Simulation summary

According to DFT-r2SCAN, the (001) face of yttrium nickel arsenide YNi₄As₂ (space group P4₂/mnm) (NM calculation) has a work function of 4.21 eV.